Hf2 Pd1 W1 (space group Cmmm, no. 65) | hybrid DFT (HSE06) | cell volume per atom 18.3 Å³ per atom